Simulation summary

DFT-PBEsol gives Hf2Zr5CN6 (space group Cm) (-1.2% biaxial strain in the (001) plane) a DOS near EF (about ±0.4 eV) of 0.286 states/eV per atom, an E_strain of 5.763 meV/atom and an average in-plane stress (tensile positive) of -6.451 GPa.

PBE+D3(BJ) predicts that niobium tungsten molybdenum sulfide (NbW₂MoS₈) (space group Imm2) ([001] axis strained by -4.5%, remaining dimensions unchanged) (remark: doubtful: the average over energy may be far from the value at the Fermi level itself, and can even change the other way) has a DOS near EF (about ±0.4 eV) of 0.257 states/eV per atom.